Crystal; Space group; Functional; Remark; Heat of formation [eV atom⁻¹]
Si7C2Ge5; C2; DFT-LDA; doubtful: it includes the strain energy of another functional's geometry; 0.09
monoclinic PbGe3STe3; Cm; WC; -; -0.17